At the DFT (PBEsol) level, Zr<sub>4</sub>RuRh [P4/mmm] shows a C<sub>33</sub> of 202.7 GPa, a C<sub>44</sub> of 66.88 GPa, a Hill-averaged Poisson ratio of 0.310, an aggregate compressional wave velocity V<sub>P</sub> of 5.253 km/s, a polycrystalline shear wave velocity of 2.756 km/s and a Θ<sub>D</sub> (elastic) of 346.6 K. At the DFT (PBEsol) level, Sr<sub>2</sub>Pd<sub>3</sub>ZnSi<sub>4</sub> [P-4m2] shows a C<sub>33</sub> of 148.1 GPa, a C<sub>44</sub> of 55.45 GPa and a Hill-averaged Poisson ratio of 0.317. According to DFT (PBEsol), Ti<sub>5</sub>In<sub>4</sub>Al [P4/mmm] has a C<sub>33</sub> of 163.7 GPa, a C<sub>44</sub> of 91.72 GPa, a Hill-averaged Poisson ratio of 0.259, an aggregate compressional wave velocity V<sub>P</sub> of 5.409 km/s, a polycrystalline shear wave velocity of 3.086 km/s and a Θ<sub>D</sub> (elastic) of 390.4 K. At the HSE06 hybrid DFT level, V<sub>2</sub>MoGe<sub>2</sub> [P4/mbm] shows a C<sub>33</sub> of 293.4 GPa, a C<sub>44</sub> of 123.2 GPa, a Hill-averaged Poisson ratio of 0.280, an aggregate compressional wave velocity V<sub>P</sub> of 6.552 km/s, a polycrystalline shear wave velocity of 3.624 km/s and a Θ<sub>D</sub> (elastic) of 497.1 K. At the DFT (PBEsol) level, Mg<sub>6</sub>La<sub>2</sub>Ge<sub>3</sub> [P-62m] shows a C<sub>33</sub> of 108.8 GPa, a C<sub>44</sub> of 43.93 GPa, a Hill-averaged Poisson ratio of 0.209, an aggregate compressional wave velocity V<sub>P</sub> of 5.074 km/s, a polycrystalline shear wave velocity of 3.076 km/s and a Θ<sub>D</sub> (elastic) of 356.3 K. According to DFT-LDA, AgIn3P2Te2 [P-4m2] has a C<sub>33</sub> of 79.90 GPa, a C<sub>44</sub> of 26.37 GPa and a Hill-averaged Poisson ratio of 0.340. According to DFT (PBEsol), VRh<sub>4</sub>Pt<sub>4</sub> [I4/mmm] has a C<sub>33</sub> of 435.6 GPa, a C<sub>44</sub> of 181.9 GPa, a Hill-averaged Poisson ratio of 0.284, an aggregate compressional wave velocity V<sub>P</sub> of 5.431 km/s, a polycrystalline shear wave velocity of 2.985 km/s and a Θ<sub>D</sub> (elastic) of 410.8 K. According to DFT (PBEsol), La<sub>5</sub>Ga<sub>4</sub>Al [P4/mmm] has a C<sub>33</sub> of 78.83 GPa, a C<sub>44</sub> of 45.06 GPa, a Hill-averaged Poisson ratio of 0.276, an aggregate compressional wave velocity V<sub>P</sub> of 3.905 km/s, a polycrystalline shear wave velocity of 2.174 km/s and a Θ<sub>D</sub> (elastic) of 244.1 K.